Calculated properties

optB88-vdW//r2SCAN+rVV10 run on TiN(100) (clean surface), reaction Ru(PhEt)(Et-chd) → Ru(PhEt)* + Et-chd* (Ru(PhEt)(Et-chd) = (1-ethyl-1,4-cyclohexadiene)(ethylbenzene)ruthenium) at a full inhibitor layer of 3-hexyne (bound by hexyne → C6H9* + ½ H2; 2.8 per nm²), 1.78 nm² cell (remark: not checked against measurements; from a constrained structure, not a true saddle) finished: energy of the transition state with respect to the separated reactants = 3.19 eV, ΔE‡ (from the adsorbed state) = 4.25 eV, ΔE_TS = E_TS(with inhibitor) − E_TS(without inhibitor), best site on each surface = 3.21 eV
r2SCAN+rVV10 run on clean (111) facet of Cu, reaction [C2H3O2]* + Hf(MeCp)2Me(OMe) → Me* + [C2H3O2]Hf(MeCp)2(OMe)* (Hf(MeCp)2Me(OMe) = methoxo(methyl)bis(methylcyclopentadienyl)hafnium) at a full inhibitor layer of acetic acid (bound by AcOH → C2H3O2* + ½ H2; 6.7 per nm²), 1.48 nm² cell (remark: not checked against measurements; a higher saddle may lie on the way; an unconfirmed saddle) finished: energy of the transition state with respect to the separated reactants = 1.97 eV, ΔE‡ (from the adsorbed state) = 2.57 eV
ωB97M-V//r2SCAN+rVV10 run on methylated amorphous SiO₂ with 2.8 × 10¹⁴ Si-CH₃/cm² and 1.4 × 10¹⁴ OH/cm² (SiOCH model), reaction O-H* + Si2Cl6 → O-Si(SiCl3)Cl2* + HCl at a full inhibitor layer of (dimethylamino)trimethylsilane (bound by SiMe3(NMe2) + H* → SiC3H9* + C2H7N; 0.7 per nm²), 1.45 nm² cell (remark: not checked against measurements; one patch of a glass that a learned potential made; the slab may have a lower form) finished: energy of the transition state with respect to the separated reactants = 0.82 eV, ΔE‡ (from the adsorbed state) = 1.40 eV, ΔE_TS = E_TS(with inhibitor) − E_TS(without inhibitor), best site on each surface = 0.53 eV, ΔE_r for forming the adsorbed products from the non-interacting reactants = -0.45 eV, reaction energy to the fully separated products, referenced to the separated reactants = -0.13 eV
rev-vdW-DF2 on r2SCAN+rVV10 geometries run on non-crystalline Y₂Si₂O₇, reaction Si-O + H2O → Si-OH + H-O of one molecule with one Si-O bond, at one 1.7 Å bond picked for a low product, with the attacked Si bonded to 4 O, and the leaving O to 2 Si and 1 Y at angles of 128° and 139° to the bond (remark: barely checked against measurements; a learned potential made the glass; other bonds change too; probably about 0.2 eV too low, to judge by coupled cluster on molecules; the search is unsure in glasses with a metal; the highest of 3 saddles; the H passes by way of another atom) finished: TS energy (relative to the isolated molecule and bare glass) = 1.24 eV
rev-vdW-DF2//r2SCAN+rVV10 run on clean (110) facet of W, reaction Mo(cht)(CO)3 → C10H7MoO3* + H* (by C-H scission; Mo(cht)(CO)3 = tricarbonyl(cycloheptatriene)molybdenum) at a full inhibitor layer of acetylacetone (enol) (bound by Hacac → C5H7O2* + ½ H2; 2.7 per nm²), 1.48 nm² cell (remark: not checked against measurements) finished: energy of the transition state with respect to the separated reactants = 2.49 eV, ΔE‡ (from the adsorbed state) = 3.02 eV, ΔE_TS = E_TS(with inhibitor) − E_TS(without inhibitor), best site on each surface = 7.74 eV
r2SCAN+rVV10 run on a-Al₂O₃ (7.2 OH/nm²), reaction PH3 → PH2* + H*, 1.11 nm² cell (remark: this method missed its lab check on barriers; one patch of a glass that a learned potential made; the slab has a lower form) finished: energy of the transition state with respect to the separated reactants = 1.89 eV
r2SCAN+rVV10 run on H₁₂Si₁₀₈ model of a-Si:H with 10% H, reaction Si-H + H2 → Si-H + H2 of one molecule with one Si-H bond, at one 1.49 Å bond picked for a low transition state, with the attacked Si bonded to 2 H and 2 Si, and the leaving H to 1 Si (remark: barely checked against measurements; a learned potential made the glass; other bonds change too; some cells of the glass have a lower form; probably about 0.2 eV too low, to judge by coupled cluster on molecules; the highest of 2 saddles; a higher saddle may lie on the way) finished: TS energy (relative to the isolated molecule and bare glass) = 1.89 eV
rev-vdW-DF2 on r2SCAN+rVV10 geometries run on hydrogenated amorphous SiCN with 39 atomic percent hydrogen (simulated as Si₃₆N₂₂C₂₈H₅₄), reaction Si-CH3 + HBr → Si-Br + CH4 of one molecule with one Si-CH3 bond, at one 1.88 Å bond picked for a low transition state, with the attacked Si bonded to 1 N and 3 C, and the leaving C to 3 H and 1 Si at angles of 106°, 112° and 116° to the bond (remark: barely checked against measurements; the glass is a bond-switching model; probably about 0.2 eV too low, to judge by coupled cluster on molecules) finished: TS energy (relative to the isolated molecule and bare glass) = 0.61 eV, activation energy E_a from the lowest-energy pre-reaction state at the bond = 0.52 eV
PBE0-D3(BJ) on r2SCAN+rVV10 geometries run on non-crystalline Sc₂O₃, reaction Sc-O + H2O → Sc-OH + H-O of one molecule with one Sc-O bond, at one 2.11 Å bond picked for a low transition state and for a low product, with the attacked Sc bonded to 6 O, and the leaving O to 4 Sc at angles of 101°, 104° and 113° to the bond (remark: barely checked against measurements; a learned potential made the glass; probably about 0.2 eV too low, to judge by coupled cluster on molecules; the search is unsure in glasses with a metal; the attacked bond doesn't fully break) finished: TS energy (relative to the isolated molecule and bare glass) = -0.05 eV, activation energy E_a from the lowest-energy pre-reaction state at the bond = 0.65 eV
HSE06-D3(BJ)//r2SCAN+rVV10 run on a-HfO₂ (6.7 OH/nm²), reaction O-H* + Ru(EtCp)2 → O-Ru(EtCp)* + EtCpH (Ru(EtCp)2 = bis(ethylcyclopentadienyl)ruthenium) at a full inhibitor layer of 3-hexyne (bound by hexyne + H* → C6H11*; 2.5 per nm²), 1.19 nm² cell (remark: not checked against measurements; from a constrained structure, not a true saddle; one patch of a glass that a learned potential made) finished: energy of the transition state with respect to the separated reactants = 2.20 eV, ΔE‡ (from the adsorbed state) = 2.95 eV, ΔE_TS = E_TS(with inhibitor) − E_TS(without inhibitor), best site on each surface = 1.47 eV
rev-vdW-DF2 on r2SCAN+rVV10 geometries run on OSG (SiCOH) with one methyl group per three Si atoms (modeled as Si₃₀C₁₀O₅₅H₃₀), reaction Si-O + H2O → Si-OH + H-O of one molecule with one Si-O bond, at one 1.63 Å bond picked for a low product, with the attacked Si bonded to 3 O and 1 C, and the leaving O to 2 Si at an angle of 151° to the bond (remark: barely checked against measurements; the glass is a bond-switching model; probably about 0.2 eV too low, to judge by coupled cluster on molecules) finished: TS energy (relative to the isolated molecule and bare glass) = 0.94 eV, activation energy E_a from the lowest-energy pre-reaction state at the bond = 0.84 eV
rev-vdW-DF2//r2SCAN+rVV10 run on bare Ru(0001), reaction HfCpCl3 → C5H4Cl3Hf* + H* (by C-H scission; HfCpCl3 = trichloro(cyclopentadienyl)hafnium), 1.01 nm² cell (remark: r2SCAN+rVV10 missed its lab check on barriers) finished: energy of the transition state with respect to the separated reactants = -1.97 eV
r2SCAN on r2SCAN+rVV10 geometries run on amorphous SiBCN containing 8 atomic percent hydrogen (modeled as Si₂₈B₂₄N₅₄C₈H₁₀), reaction Si-N + H2O → Si-OH + H-N of one molecule with one Si-N bond, at one 1.72 Å bond picked as typical, with the attacked Si bonded to 3 N and 1 C, and the leaving N to 1 B and 2 Si at angles of 108° and 117° to the bond (remark: barely checked against measurements; the glass is a bond-switching model; other bonds change too; this glass's gap and easiest reactions may be those of defects; probably about 0.2 eV too low, to judge by coupled cluster on molecules; the attacked bond doesn't fully break) finished: TS energy (relative to the isolated molecule and bare glass) = 3.45 eV
optB88-vdW//r2SCAN+rVV10 run on hydroxylated monoclinic ZrO₂(1̄11) with 4.5 bridging OH nm⁻², reaction Zr(NMe2)4 → Zr(NMe2)3* + NMe2* (with further changes of bonds; Zr(NMe2)4 = tetrakis(dimethylamido)zirconium), 1.33 nm² cell (remark: r2SCAN+rVV10 missed its lab check on barriers; a lower path may exist) finished: energy of the transition state with respect to the separated reactants = -1.43 eV
PBE0-D3(BJ) on r2SCAN+rVV10 geometries run on amorphous SiC:H with a hydrogen content of 42 at.% (simulation cell Si₄₀C₄₄H₆₀), reaction Si-CH3 + HF → Si-F + CH4 of one molecule with one Si-CH3 bond, lowest found in a search over such bonds (remark: barely checked against measurements; the glass is a bond-switching model; probably about 0.2 eV too low, to judge by coupled cluster on molecules) finished: TS energy (relative to the isolated molecule and bare glass) = 1.26 eV
rev-vdW-DF2 on r2SCAN+rVV10 geometries run on porous organosilicate glass (SiCOH) with a CH3:Si ratio of 2:3 (Si₂₇C₁₈O₄₅H₅₄ model), reaction Si-O + NH3 → Si-NH2 + H-O of one molecule with one Si-O bond, at one 1.63 Å bond picked for a low product, with the attacked Si bonded to 3 O and 1 C, and the leaving O to 2 Si at an angle of 138° to the bond (remark: barely checked against measurements; the glass is a bond-switching model; probably about 0.2 eV too low, to judge by coupled cluster on molecules) finished: TS energy (relative to the isolated molecule and bare glass) = 1.23 eV, activation energy E_a from the lowest-energy pre-reaction state at the bond = 1.56 eV